DFT results

AlCu (space group P6/mmm), +2.4% [1-100] uniaxial strain, lateral dimensions fixed
functional: r²SCAN
minimum optical phonon frequency ω_min at the Γ point (imaginary modes negative): 92.10 cm^-1

Pt₂Te (space group P6₃/mmc), uniaxial strain ∥ [1-100]: +3%
functional: GGA-PBEsol
minimum optical phonon frequency ω_min at the Γ point (imaginary modes negative): 53.92 cm^-1

MnNi₃S₄ (space group P-43m), (110)-plane biaxial strain: -1.5%
functional: PET-OMat-S (machine-learned potential)
minimum optical phonon frequency ω_min at the Γ point (imaginary modes negative): 108.8 cm^-1

BN (space group Fmm2), +2.25% shear strain between [001] and [100]
functional: r2SCAN+rVV10
minimum optical phonon frequency ω_min at the Γ point (imaginary modes negative): 767.5 cm^-1

SrMg₂P₂O₈ (space group P-3)
functional: PET-MAD-S 1.6 (machine-learned potential)
minimum optical phonon frequency ω_min at the Γ point (imaginary modes negative): 76.84 cm^-1
κl,avg (300 K): 1.648 W/mK
300 K lattice thermal conductivity (LTC) transverse to the c axis: 1.723 W/mK
lattice thermal conductivity in the c direction at 300 K: 1.498 W/mK
Tr(κL)/3 at 300 K with zero isotopic mass variance: 1.651 W/mK

In2GaPSb2 (space group P-4m2)
functional: GGA-PBEsol
minimum optical phonon frequency ω_min at the Γ point (imaginary modes negative): 33.00 cm^-1

V₂CN (space group P3m1)
functional: PET-MAD-S 1.6 (machine-learned potential)
minimum optical phonon frequency ω_min at the Γ point (imaginary modes negative): 73.11 cm^-1

Ba₂TlSbO₆ (space group I4/m), pressure: 12 GPa
functional: DFT-LDA
minimum optical phonon frequency ω_min at the Γ point (imaginary modes negative): 75.19 cm^-1

ordered Ga₀.₅Al₀.₅P₀.₂₅Sb₀.₅As₀.₂₅ (space group C2)
functional: GGA-PBEsol
minimum optical phonon frequency ω_min at the Γ point (imaginary modes negative): 68.21 cm^-1

Al (space group R-3m)
functional: r²SCAN
minimum optical phonon frequency ω_min at the Γ point (imaginary modes negative): 12.62 cm^-1

ZrS₃ (space group P2₁/m), +2% [100] uniaxial strain, lateral dimensions fixed
functional: GFN1-xTB (tight binding)
remark: doubtful: it relaxed to a cell whose proportions differ from the given one's by over 8%
minimum optical phonon frequency ω_min at the Γ point (imaginary modes negative): 76.80 cm^-1

InGa3As2Sb2 (space group Amm2), at 2 GPa
functional: r²SCAN
minimum optical phonon frequency ω_min at the Γ point (imaginary modes negative): 41.02 cm^-1